{"compound": "SiO2 on Si(001)", "system": "Si atom (bonded to 4 O at 1.61 to 1.63 Å; 3.0 Å from the defect's centre; 5.3 Å into the amorphous SiO2 from the interface) at a Si dangling bond (backed by three O) (charge 0; spin moment 1 μB; 3.1 Å into the amorphous SiO2 from the interface) in a stack", "method": "r2SCAN ΔSCF on HSE06 geometries", "remark": "atoms' shifts narrowly missed their lab check; one small model of the interface; the mean of any spin-split line; the frozen core made Si's shifts 12% too large in test molecules; includes this model's interface dipole", "Si 2p BE shift (zero at the mean line inside defect-free Si) [eV]": 4.21}
{"compound": "SiO2 on the basal planes of 4H-SiC", "system": "Si atom (bonded to 1 O at 1.61 Å, 2 C at 1.86 to 1.88 Å and 1 Si at 2.17 Å; bonded to the added Si; 0.6 Å into the 4H-SiC from the interface at the Si face (0001) of 4H-SiC) at Si on C's site (charge 0; 1.1 Å into the 4H-SiC from the interface at the Si face (0001) of 4H-SiC) in a stack", "method": "PBEsol ΔSCF on HSE06 geometries", "remark": "atoms' shifts narrowly missed their lab check; one small model of the interface; the frozen core made Si's shifts 12% too large in test molecules", "change in the same atom's Si 2p binding energy on introducing the defect [eV]": -0.68, "contribution of initial-state effects to the silicon 2p XPS shift compared with the same atom without the defect [eV]": -0.53, "contribution of final-state screening to the silicon 2p XPS shift compared with the same atom without the defect [eV]": -0.15}
{"compound": "simulation model 2 of a non-crystalline SiO2 layer over non-crystalline InGaZnO4", "system": "Si atom (bonded to 4 O at 1.60 to 1.65 Å; 0.5 Å into the amorphous SiO2 from the interface) in a stack", "method": "PBEsol ΔSCF on HSE06 geometries", "remark": "atoms' shifts narrowly missed their lab check; one small model of the interface; the frozen core made Si's shifts 12% too large in test molecules", "ΔBE(Si 2p) vs. the amorphous SiO2 interior mean [eV]": -0.65, "Si 2p binding energy shift without final-state screening, measured from the average line inside the amorphous SiO2 [eV]": -0.19, "total minus initial-state Si 2p core-level shift (both relative to the mean line inside the amorphous SiO2) [eV]": -0.46}
{"compound": "diamond cubic elemental silicon", "space_group": "Fd-3m", "system": "defect pair of a C interstitial and N at a substitutional site, charge -1, atom: Si with 1 N at 1.76 Å, 1 C at 1.94 Å and 2 Si at 2.38 to 2.65 Å, 1.8 Å from the defect", "method": "r2SCAN ΔSCF", "remark": "such values missed their lab check; one k-point can split like atoms by about 0.3 eV; the frozen core may make Si's shifts 10 to 20% too large", "Si 2p BE shift vs. pristine crystal [eV]": -0.17, "initial-state contribution to the Si 2p core-level shift relative to the perfect crystal [eV]": 0.02, "final-state contribution to the Si 2p core-level shift relative to the perfect crystal [eV]": -0.19}
{"compound": "HfO2/SiO2 on Si(001)", "system": "mean line of the regular Si atoms inside the amorphous SiO2 on the channel's upper face in a stack", "method": "HSE06 ΔSCF", "remark": "one small model of the interface; the frozen core made Si's shifts 12% too large in test molecules; includes this model's interface dipole", "Si 2p core-level shift with respect to the mean binding energy in the silicon interior [eV]": 3.74}
{"compound": "SiO2 on (110)-oriented Si0.75Ge0.25 strained to match the silicon lattice", "system": "Si atom (bonded to 1 H at 1.46 Å and 3 O at 1.60 to 1.63 Å; 4.3 Å into the amorphous SiO2 from the interface) in a stack", "method": "HSE06 ΔSCF", "remark": "atoms' shifts narrowly missed their lab check; one small model of the interface; the frozen core made Si's shifts 12% too large in test molecules; includes this model's interface dipole", "ΔBE(Si 2p) vs. the Si0.75Ge0.25 interior mean [eV]": 3.11}
{"compound": "4H-SiC", "space_group": "P63mc", "system": "B on C's site next to interstitial C, 4H polytype, charge -1, on the C site with 4 Si at 1.89 Å, atom: Si with 3 C at 1.86 to 1.89 Å and 1 B at 1.89 Å, 1.9 Å from the defect", "method": "r2SCAN ΔSCF", "remark": "such values missed their lab check; the frozen core may make Si's shifts 10 to 20% too large", "ΔEB(Si 2p) relative to the same site in the perfect lattice [eV]": -1.37, "Si 2p core-level binding energy shift relative to the average over Si sites in the perfect crystal [eV]": -1.35, "Si 2p BE shift due to initial-state effects, relative to the same lattice site in the pristine bulk [eV]": -1.23, "final-state contribution to the Si 2p core-level shift relative to the same site in the perfect crystal [eV]": -0.14}
{"compound": "HfO2 (monoclinic, (001) orientation) on SiO2 (amorphous)", "system": "Si atom (bonded to 2 O at 1.63 to 1.77 Å with an angle of 102°; 3.3 Å from the defect's centre; 2.5 Å into the amorphous SiO2 from the interface) at interstitial Hf (charge +2; 1.0 Å into the amorphous SiO2 from the interface) in a stack", "method": "HSE06 ΔSCF", "remark": "atoms' shifts narrowly missed their lab check; one small model of the interface; includes a wider rearrangement of the stack; atoms move off their sites; the frozen core made Si's shifts 12% too large in test molecules", "ΔEB(Si 2p) referenced to the average line position inside the a-SiO2 layer without the defect [eV]": -0.54}
{"compound": "SiO2/Si3N4", "system": "Si atom (bonded to 1 O at 1.64 Å and 3 N at 1.71 to 1.77 Å; 2.4 Å into the amorphous Si3N4 from the interface) in a stack", "method": "r2SCAN ΔSCF on HSE06 geometries", "remark": "atoms' shifts narrowly missed their lab check; one small model of the interface; the frozen core made Si's shifts 12% too large in test molecules", "ΔBE(Si 2p) vs. the amorphous Si3N4 interior mean [eV]": 0.68}
{"compound": "β-trisilicon tetranitride", "system": "Si-site Rh, charge +1, atom: Si with 4 N at 1.71 to 1.75 Å, 2.9 Å from the defect", "method": "PBEsol ΔSCF on r2SCAN geometries", "remark": "such values missed their lab check; the frozen core may make Si's shifts 10 to 20% too large", "Si 2p BE shift vs. pristine crystal [eV]": 0.62}
{"compound": "Si4O5N2 on Si(001)", "system": "Si atom (bonded to 3 N at 1.73 to 1.76 Å and 1 Si at 2.38 Å; 1.5 Å from the defect's centre; 2.7 Å into the amorphous Si4O5N2 from the interface) at an O vacancy (charge 0; 1.3 Å into the amorphous Si4O5N2 from the interface) in a stack", "method": "r2SCAN ΔSCF on HSE06 geometries", "remark": "atoms' shifts narrowly missed their lab check; one small model of the interface; the frozen core made Si's shifts 12% too large in test molecules; includes this model's interface dipole", "Si 2p BE shift (zero at the mean line inside defect-free Si) [eV]": 1.94}
{"compound": "monoclinic hafnium dioxide", "system": "defect pair of an O interstitial and Hf-site Si, charge 0, on the O site with 4 Hf at 2.14 to 2.25 Å, atom: Si with 5 O at 1.68 to 1.83 Å, part of the defect", "method": "PBEsol ΔSCF on r2SCAN geometries", "remark": "such values missed their lab check; the frozen core may make Si's shifts 10 to 20% too large", "Si 2p BE shift referenced to the silicon-on-hafnium defect with charge 0 [eV]": 0.03}